First-principles data

DFT (PBEsol) predicts that Nb3W (space group Immm) has a density of states within about 0.2 eV of the Fermi level of 1.032 states/eV per atom, a mean Fermi velocity of 4.906 10⁵ m/s, a shear modulus (Hill average) of 45.83 GPa, a Young's modulus (Hill average) of 128.2 GPa, a Poisson's ratio (Hill average) of 0.399 and a longitudinal speed of sound in a polycrystal of 4.900 km/s.
mTASK gives VIr (space group P4/mmm) (on the lattice of VCu) a density of states within about 0.2 eV of the Fermi level of 0.997 states/eV per atom and a mean Fermi velocity of 5.573 10⁵ m/s.
BEEF-vdW gives TiCo (space group Pm-3m) (-3.6% uniaxial strain along [111]) a density of states within about 0.2 eV of the Fermi level of 0.981 states/eV per atom, a mean Fermi velocity of 3.284 10⁵ m/s, a spin polarisation near the Fermi level of 40.54 %, a magnetocrystalline anisotropy (positive for an easy axis) of 0.000 meV/atom, a magnetocrystalline anisotropy per volume (positive for an easy axis) of -0.003 MJ/m³ and an orbital moment of the most magnetic element of 0.036 μB.
DFT (PBEsol) gives Ta4Ni (space group I4/m) (on the lattice of Ta4Pd) a density of states within about 0.2 eV of the Fermi level of 1.125 states/eV per atom.